Relaxed structures from a DFT study of these cases:
- the C-P pair (interstitial C and P on Mo's site) in Mo (Im-3m); 108-site supercell
- interstitial C in Mo (Im-3m); 108-site supercell
- P on Mo's site in Mo (Im-3m); 108-site supercell

They can include metastable forms, forms that only their symmetry keeps from distorting, and reference structures, such as a clean host or a free molecule. Many lattices were held, and may come from another functional. Learned potentials proposed many of the starting structures, and made any amorphous part.

A supercell with interstitial C and P in place of Mo (1 C, 107 Mo and 1 P atoms), relaxed in r2SCAN:
109
Lattice="0 -9.4647 -9.4647 9.4647 -9.4647 0 -9.4647 -9.4647 0" pbc="T T T"
Mo -3.155 -22.085 -9.462
Mo 0 -22.085 -9.462
Mo 3.155 -22.084 -9.462
Mo -6.31 -18.929 -9.462
Mo -3.162 -18.937 -9.452
Mo 0.007 -18.937 -9.452
Mo 3.155 -18.929 -9.462
Mo -6.31 -15.775 -9.462
Mo -3.162 -15.767 -9.452
Mo 0.007 -15.767 -9.452
Mo 3.155 -15.775 -9.462
Mo -3.155 -12.619 -9.462
Mo 0 -12.619 -9.462
Mo 3.155 -12.62 -9.462
Mo 7.887 -17.352 -8.068
Mo -1.577 -23.662 -7.897
Mo 1.572 -23.667 -7.881
Mo -4.738 -20.513 -7.888
Mo -1.577 -20.51 -7.884
Mo 1.583 -20.513 -7.888
Mo 4.738 -20.501 -7.881
Mo -7.887 -17.352 -7.897
Mo -4.735 -17.352 -7.884
Mo -1.577 -17.352 -7.886
Mo 1.581 -17.352 -7.884
Mo 4.732 -17.352 -7.897
Mo -4.738 -14.191 -7.888
Mo -1.577 -14.194 -7.884
Mo 1.583 -14.191 -7.888
Mo 4.738 -14.203 -7.881
Mo -1.577 -11.042 -7.897
Mo 1.572 -11.036 -7.881
Mo 0.003 -22.092 -6.31
Mo -3.158 -18.933 -6.309
Mo 0.003 -18.933 -6.309
Mo 3.162 -18.932 -6.31
Mo -6.317 -15.772 -6.31
Mo -3.158 -15.771 -6.309
Mo 0.003 -15.771 -6.309
Mo 3.162 -15.772 -6.31
Mo 6.334 -15.799 -6.284
Mo -6.31 -12.62 -6.306
Mo -3.158 -12.612 -6.31
Mo 0.003 -12.612 -6.31
Mo 3.155 -12.62 -6.306
Mo 6.307 -12.627 -6.31
Mo 3.147 -9.467 -6.31
Mo -3.131 -9.441 -6.284
Mo -0.024 -9.441 -6.284
Mo -0.024 -6.334 -6.284
C -1.577 -7.887 -6.008
Mo -1.577 -20.515 -4.737
Mo 1.581 -20.51 -4.734
Mo -4.741 -17.352 -4.737
Mo -1.577 -17.352 -4.747
Mo 1.586 -17.352 -4.737
Mo 4.7 -17.352 -4.726
Mo -7.89 -14.2 -4.732
Mo -4.736 -14.194 -4.734
Mo -1.577 -14.189 -4.737
Mo 1.581 -14.194 -4.734
Mo 4.735 -14.2 -4.732
Mo 7.887 -14.165 -4.726
Mo -1.577 -11.074 -4.726
Mo -4.73 -11.039 -4.732
Mo 1.575 -11.039 -4.732
Mo 4.729 -11.045 -4.734
Mo 1.61 -7.887 -4.726
P -1.577 -7.887 -4.245
Mo -3.158 -18.932 -3.165
Mo 0.003 -18.932 -3.165
Mo -3.158 -15.772 -3.165
Mo 0.003 -15.772 -3.165
Mo -6.31 -12.62 -3.154
Mo 3.155 -12.62 -3.154
Mo 3.158 -15.77 -3.15
Mo -3.16 -12.617 -3.15
Mo 0.005 -12.617 -3.15
Mo 6.305 -12.622 -3.15
Mo -6.307 -9.469 -3.15
Mo -3.149 -9.459 -3.147
Mo -0.005 -9.459 -3.147
Mo 3.152 -9.469 -3.15
Mo -3.149 -6.315 -3.147
Mo -0.005 -6.315 -3.147
Mo 3.152 -6.305 -3.15
Mo 0.005 -3.158 -3.15
Mo -1.577 -17.352 -1.63
Mo 1.58 -17.352 -1.587
Mo -4.737 -14.192 -1.578
Mo -1.577 -14.195 -1.587
Mo 1.582 -14.192 -1.578
Mo 4.727 -14.192 -1.571
Mo -7.883 -11.047 -1.578
Mo -4.738 -11.047 -1.571
Mo -1.577 -11.043 -1.568
Mo 1.583 -11.047 -1.571
Mo 4.728 -11.047 -1.578
Mo 7.887 -11.045 -1.587
Mo -4.733 -7.887 -1.568
Mo 1.578 -7.887 -1.568
Mo 4.73 -7.887 -1.587
Mo -1.577 -4.732 -1.568
Mo 1.583 -4.727 -1.571
Mo -1.577 -7.887 -1.493
Mo -3.165 -15.764 -0.02
Mo 0.01 -15.764 -0.02
Mo -9.454 -9.475 -0.02
Mo 6.299 -9.475 -0.02

A supercell with interstitial C and P in place of Mo (1 C, 107 Mo and 1 P atoms), relaxed in r2SCAN:
109
Lattice="0 -9.4647 -9.4647 9.4647 -9.4647 0 -9.4647 -9.4647 0" pbc="T T T"
Mo -3.163 -22.083 -9.461
Mo -6.309 -18.938 -9.461
Mo 3.165 -15.785 -9.451
Mo -0.011 -12.61 -9.451
Mo 3.145 -12.629 -9.458
Mo -3.159 -18.933 -9.445
Mo 0.005 -18.929 -9.441
Mo -3.155 -15.769 -9.441
Mo 0.014 -15.76 -9.44
Mo 7.909 -17.33 -8.242
Mo 1.584 -23.656 -7.901
Mo -1.576 -23.649 -7.916
Mo -4.739 -20.514 -7.881
Mo -1.579 -20.512 -7.879
Mo 1.573 -20.515 -7.888
Mo 4.695 -20.544 -7.912
Mo -7.875 -17.35 -7.916
Mo -4.737 -17.354 -7.879
Mo 1.592 -17.352 -7.879
Mo 4.772 -17.4 -7.883
Mo -1.574 -17.349 -7.858
Mo -4.741 -14.201 -7.888
Mo -1.578 -14.183 -7.879
Mo 1.583 -14.192 -7.873
Mo 4.733 -14.209 -7.886
Mo -1.625 -11.002 -7.883
Mo 1.565 -11.041 -7.886
Mo -0.004 -22.093 -6.31
Mo -3.16 -18.935 -6.31
Mo 0.017 -18.933 -6.31
Mo 3.155 -18.94 -6.31
Mo -9.451 -15.761 -6.31
Mo -6.319 -15.778 -6.31
Mo -3.159 -15.758 -6.31
Mo 0.012 -15.762 -6.31
Mo 3.197 -15.795 -6.31
Mo 6.384 -15.818 -6.31
Mo -6.33 -12.639 -6.31
Mo -3.166 -12.619 -6.31
Mo -0.02 -12.578 -6.31
Mo 3.149 -12.626 -6.31
Mo 6.306 -12.648 -6.31
P -3.434 -9.743 -6.31
Mo 3.126 -9.468 -6.31
Mo -0.043 -9.39 -6.31
C -1.484 -7.793 -6.31
Mo -1.574 -17.349 -4.762
Mo -1.579 -20.512 -4.74
Mo 1.573 -20.515 -4.732
Mo -4.737 -17.354 -4.74
Mo 1.592 -17.352 -4.74
Mo 4.772 -17.4 -4.736
Mo -7.881 -14.191 -4.719
Mo -4.741 -14.201 -4.732
Mo -1.578 -14.183 -4.74
Mo 1.583 -14.192 -4.747
Mo 4.733 -14.209 -4.734
Mo 7.889 -14.185 -4.704
Mo -4.769 -11.079 -4.707
Mo -1.625 -11.002 -4.736
Mo 1.565 -11.041 -4.734
Mo 4.725 -11.049 -4.739
Mo 1.59 -7.885 -4.704
Mo -1.556 -7.865 -4.377
Mo -3.159 -18.933 -3.175
Mo 0.005 -18.929 -3.179
Mo -3.155 -15.769 -3.179
Mo 0.014 -15.76 -3.179
Mo 3.165 -15.785 -3.168
Mo -3.159 -12.619 -3.154
Mo -0.011 -12.61 -3.168
Mo 3.145 -12.629 -3.162
Mo 6.302 -12.619 -3.159
Mo -6.309 -9.469 -3.154
Mo 3.156 -9.473 -3.159
Mo -6.321 -12.63 -3.141
Mo -3.168 -9.478 -3.08
Mo 0.024 -9.489 -3.107
Mo -3.18 -6.286 -3.107
Mo 0.027 -6.283 -3.105
Mo 3.157 -6.309 -3.149
Mo 0.001 -3.153 -3.149
Mo -1.568 -17.342 -1.689
Mo 1.591 -17.352 -1.603
Mo -4.735 -14.196 -1.58
Mo -1.578 -14.184 -1.603
Mo 1.587 -14.188 -1.601
Mo 4.73 -14.196 -1.575
Mo -4.743 -11.053 -1.568
Mo 4.722 -11.053 -1.587
Mo -7.886 -11.045 -1.58
Mo -1.58 -11.044 -1.561
Mo 1.579 -11.045 -1.575
Mo 7.885 -11.044 -1.594
Mo -4.734 -7.889 -1.561
Mo 1.591 -7.887 -1.552
Mo 4.731 -7.889 -1.594
Mo -1.578 -4.719 -1.552
Mo 1.587 -4.723 -1.554
Mo -1.568 -7.877 -1.466
Mo 6.296 -9.478 -0.075
Mo -3.18 -15.751 -0.048
Mo 3.157 -15.773 -0.006
Mo 0.027 -15.747 -0.049
Mo 0.001 -12.617 -0.006
Mo 3.144 -12.63 -0.014
Mo 6.305 -12.619 0
Mo -9.441 -9.489 -0.048
Mo 3.155 -9.469 0

A supercell with interstitial C and P in place of Mo (1 C, 107 Mo and 1 P atoms), relaxed in r2SCAN:
109
Lattice="0 -9.4647 -9.4647 9.4647 -9.4647 0 -9.4647 -9.4647 0" pbc="T T T"
Mo -3.151 -22.092 -9.453
Mo -0.004 -22.092 -9.453
Mo -6.305 -18.932 -9.462
Mo 3.15 -18.932 -9.462
Mo -3.158 -12.627 -9.462
Mo 0.004 -12.627 -9.462
Mo -3.161 -18.938 -9.44
Mo 0.006 -18.938 -9.44
Mo -3.16 -15.773 -9.441
Mo 0.005 -15.773 -9.441
Mo 7.887 -17.385 -8.274
Mo 1.564 -23.662 -7.889
P -1.577 -23.589 -7.878
Mo -4.736 -20.514 -7.881
Mo -1.577 -20.528 -7.877
Mo 1.581 -20.514 -7.881
Mo 4.734 -20.506 -7.885
Mo -4.742 -17.353 -7.879
Mo -1.577 -17.368 -7.859
Mo 1.587 -17.353 -7.879
Mo -7.894 -17.348 -7.915
Mo 4.74 -17.348 -7.915
Mo -4.752 -14.193 -7.878
Mo -1.577 -14.188 -7.876
Mo 1.597 -14.193 -7.878
Mo 4.746 -14.198 -7.889
Mo -1.577 -11.033 -7.912
Mo 1.576 -11.041 -7.885
Mo -0.007 -22.106 -6.308
Mo 3.152 -22.081 -6.308
Mo -3.165 -18.939 -6.31
Mo 0.01 -18.939 -6.31
Mo 3.176 -18.924 -6.313
Mo 6.341 -18.884 -6.308
C 7.887 -17.311 -6.33
Mo -6.336 -15.774 -6.309
Mo -3.164 -15.768 -6.31
Mo 0.009 -15.768 -6.31
Mo 3.181 -15.774 -6.309
Mo 6.36 -15.785 -6.329
Mo 9.415 -15.785 -6.329
Mo -3.152 -12.597 -6.308
Mo -0.003 -12.597 -6.308
Mo 3.157 -12.616 -6.308
Mo 6.317 -12.641 -6.308
Mo 3.134 -9.459 -6.313
Mo -0.031 -9.42 -6.308
Mo -1.577 -17.352 -4.763
Mo -1.577 -20.518 -4.742
Mo 1.58 -20.511 -4.741
Mo -4.746 -17.354 -4.738
Mo 1.592 -17.354 -4.738
Mo 4.74 -17.343 -4.716
Mo -7.89 -14.193 -4.731
Mo -4.737 -14.191 -4.738
Mo -1.577 -14.189 -4.724
Mo 1.582 -14.191 -4.738
Mo 4.735 -14.193 -4.731
Mo 7.887 -14.194 -4.696
Mo -4.734 -11.034 -4.727
Mo -1.577 -11.039 -4.709
Mo 1.579 -11.034 -4.727
Mo 4.73 -11.047 -4.741
Mo 1.569 -7.878 -4.716
Mo -1.577 -7.884 -4.376
Mo -3.158 -18.933 -3.183
Mo 0.003 -18.933 -3.183
Mo -6.307 -15.767 -3.159
Mo -3.159 -15.771 -3.179
Mo 0.004 -15.771 -3.179
Mo 3.152 -15.767 -3.159
Mo -9.459 -12.615 -3.157
Mo -6.308 -12.62 -3.155
Mo -3.158 -12.622 -3.153
Mo 0.003 -12.622 -3.153
Mo 3.153 -12.62 -3.155
Mo 6.304 -12.615 -3.157
Mo -6.31 -9.467 -3.159
Mo 3.155 -9.467 -3.159
Mo 6.281 -15.748 -3.106
Mo -3.179 -9.492 -3.098
Mo 0.024 -9.492 -3.098
Mo 0.029 -6.283 -3.106
Mo -1.577 -17.353 -1.693
Mo 1.579 -17.347 -1.598
Mo -4.736 -14.192 -1.585
Mo -1.577 -14.197 -1.579
Mo 1.581 -14.192 -1.585
Mo 4.722 -14.19 -1.565
Mo -4.735 -11.053 -1.564
Mo -1.577 -11.053 -1.552
Mo 1.58 -11.053 -1.564
Mo 7.887 -11.054 -1.603
Mo -7.873 -11.046 -1.592
Mo 4.718 -11.046 -1.592
Mo -4.744 -7.893 -1.56
Mo 1.589 -7.893 -1.56
Mo 4.73 -7.882 -1.598
Mo -1.577 -4.729 -1.564
Mo 1.587 -4.725 -1.565
Mo -1.577 -7.89 -1.468
Mo -3.174 -15.747 -0.051
Mo 0.019 -15.747 -0.051
Mo -9.432 -9.502 -0.062
Mo 6.278 -9.502 -0.062
Mo 3.154 -15.772 0.001
Mo -6.307 -12.619 0
Mo 3.152 -12.619 0
Mo 3.156 -6.307 0.001

A supercell with interstitial C and P in place of Mo (1 C, 107 Mo and 1 P atoms), relaxed in r2SCAN:
109
Lattice="0 -9.4647 -9.4647 9.4647 -9.4647 0 -9.4647 -9.4647 0" pbc="T T T"
Mo -3.168 -22.079 -9.462
Mo 3.156 -22.083 -9.458
Mo -6.305 -18.942 -9.462
Mo 3.154 -12.62 -9.463
Mo -3.154 -18.929 -9.445
Mo 0.005 -18.942 -9.445
Mo -3.168 -15.769 -9.445
Mo 7.881 -17.358 -8.198
Mo -1.583 -23.659 -7.914
Mo 1.583 -23.656 -7.903
Mo -4.738 -20.512 -7.883
Mo -1.573 -20.515 -7.879
Mo 1.585 -20.509 -7.882
Mo 4.739 -20.5 -7.873
Mo -7.884 -17.358 -7.914
Mo -1.578 -17.352 -7.865
Mo 1.586 -17.353 -7.882
Mo -4.741 -17.347 -7.879
Mo 4.736 -17.349 -7.904
Mo -4.735 -14.19 -7.882
Mo -1.578 -14.188 -7.882
Mo 1.579 -14.195 -7.893
Mo 4.73 -14.199 -7.887
Mo -1.575 -11.038 -7.904
Mo 1.575 -11.044 -7.887
Mo -0.024 -25.263 -6.37
Mo 0 -22.108 -6.317
Mo -3.171 -18.945 -6.316
Mo 0.006 -18.941 -6.312
Mo 3.176 -18.932 -6.313
Mo -6.333 -15.774 -6.317
Mo -3.166 -15.768 -6.312
Mo 0.002 -15.773 -6.329
Mo 3.17 -15.777 -6.312
Mo 6.355 -15.816 -6.284
Mo -6.309 -12.619 -6.306
Mo -3.158 -12.599 -6.313
Mo -0.003 -12.604 -6.312
Mo 3.157 -12.618 -6.318
Mo 6.315 -12.645 -6.308
Mo 3.129 -9.459 -6.308
Mo -3.112 -9.421 -6.291
Mo -0.042 -9.42 -6.284
C -1.579 -7.889 -6.203
Mo -1.579 -17.354 -4.759
Mo -1.578 -20.514 -4.742
Mo 1.584 -20.515 -4.739
Mo -4.74 -17.352 -4.742
Mo 1.59 -17.354 -4.744
Mo 4.75 -17.346 -4.703
Mo -7.891 -14.201 -4.745
Mo -4.74 -14.19 -4.739
Mo -1.58 -14.185 -4.744
Mo 1.58 -14.194 -4.746
Mo 4.729 -14.188 -4.737
Mo 7.898 -14.184 -4.708
Mo -4.722 -11.032 -4.719
Mo -1.571 -11.024 -4.703
Mo 1.586 -11.046 -4.737
Mo 4.729 -11.045 -4.734
Mo 1.59 -7.877 -4.708
Mo -1.34 -7.65 -4.262
Mo 0 -18.953 -3.178
Mo -3.16 -18.935 -3.176
Mo -3.179 -15.775 -3.178
Mo -0.006 -15.78 -3.185
Mo 3.144 -15.775 -3.159
Mo -6.311 -12.621 -3.157
Mo -3.161 -12.622 -3.158
Mo -0.001 -12.631 -3.159
Mo 3.15 -12.625 -3.158
Mo 6.3 -12.619 -3.156
Mo -6.312 -9.471 -3.158
Mo 3.155 -9.474 -3.156
Mo 3.132 -6.32 -3.163
Mo -0.01 -3.178 -3.163
Mo 6.223 -15.731 -3.092
Mo 0.043 -9.552 -3.092
Mo -3.152 -9.462 -3.128
P 0.144 -6.166 -3.041
Mo -1.579 -17.354 -1.669
Mo 1.578 -17.357 -1.6
Mo -4.745 -14.189 -1.586
Mo -1.583 -14.196 -1.6
Mo 1.576 -14.198 -1.592
Mo 4.712 -14.188 -1.566
Mo -7.879 -11.055 -1.586
Mo -1.584 -11.055 -1.553
Mo 1.586 -11.062 -1.566
Mo 4.723 -11.051 -1.583
Mo -4.732 -11.042 -1.573
Mo 7.886 -11.05 -1.596
Mo -4.745 -7.894 -1.553
Mo 1.58 -7.902 -1.558
Mo 4.725 -7.889 -1.596
Mo -1.592 -4.729 -1.558
Mo 1.581 -4.728 -1.571
Mo -1.593 -7.903 -1.478
Mo -3.183 -15.753 -0.043
Mo 0.018 -15.757 -0.049
Mo -0.004 -12.621 -0.002
Mo -9.443 -9.493 -0.043
Mo 3.149 -9.465 0
Mo 6.279 -9.495 -0.041
Mo -6.312 -6.314 -0.002
Mo -0.014 -6.323 -0.007
Mo 3.148 -6.314 0
Mo -3.155 -3.161 0
Mo -0.004 -3.162 0
